DFT results

Within rev-vdW-DF2 with spin-orbit coupling, a 4-layer stack of GaSe in AbbA BccB CbbC BccB stacking (sites lettered from the bottom, anions in capitals) (remark: not checked against measurements) is found to have a contribution of layer 1 from the bottom to the conduction band minimum of 22 %, a contribution of layer 2 from the bottom to the conduction band minimum of 29 %, a contribution of layer 3 from the bottom to the conduction band minimum of 28 % and a contribution of layer 4 from the bottom to the conduction band minimum of 20 %.